[r2SCAN+rVV10] TiO2 (anatase, 8 f.u.) with Sr on 1 of the Ti sites and F on 2 of the O sites, most stable of the configurations tested, unstressed P-42m structure, axes as in ideal anatase with a ≤ b (remark: not checked against measurements): lattice parameter a = 3.788 angstrom, unit cell parameter b = 3.788 angstrom, unit cell parameter c = 10.514 angstrom, V/f.u. = 37.71 Å³
[r2SCAN with half a core hole] a-InGaZnO (In:Ga:Zn = 1:3:6), O atom (neighbours Ga at 1.93 Å (which has 4 O), Zn at 2.00 Å (4 O), Zn at 2.00 Å (4 O), In at 2.51 Å (5 O); 2.87 Å from the defect) at an O vacancy (charge +2; the missing O was bonded to 1 In and 2 Zn; nearest metals In at 2.3 Å, Zn at 2.6 Å, Zn at 2.9 Å, Zn at 2.9 Å and Zn at 3.1 Å), spectral broadening 1 eV, measured ZnO peak used as the energy calibration standard (remark: such values missed their lab check; a learned potential made the glass): E_onset (O K-edge, σ = 0.25 Mb) = 531.64 eV, E_centroid (O K-edge XAS, 528–548 eV) = 538.35 eV, energy position E_max of the only O K-edge XAS maximum = 536.9 eV
[RPBE ΔSCF on r2SCAN+rVV10 geometries] bare Cu(111), F atom (bonded to 2 Cu of the surface; one of 3 alike) of reacted SF6 (split into F3S (with no bond to the surface) and 3 × F (on Cu)), coverage 1.14 per nm² (remark: not checked against measurements; other products may be lower): F 1s core-level shift (CLS) from F bound to S in gas-phase SF6 after conversion to the vacuum scale by adding the adsorbate-free surface's work function = -6.81 eV
[ωB97M-V//r2SCAN+rVV10] α-AlF3 (01-12) surface with one additional AlF3 unit on it, ligand transfer F* + SiCl4 → Cl* + SiFCl3, which hands Cl to the added Al atom (originally bonded to 5 F; already with 1 Cl in place of as many F), cell area 1.92 nm² (remark: r2SCAN+rVV10 missed its lab check on barriers; a lower path may exist; the barrier may be largely the molecule's release from another site): intrinsic activation energy (relative to the adsorbed reactant) = 1.14 eV, E_TS relative to the separated reactants = 0.51 eV, backward barrier from the adsorbed product state = 1.55 eV, E_a,overall (largest rise from any state to a later one, incl. desorption) = 1.14 eV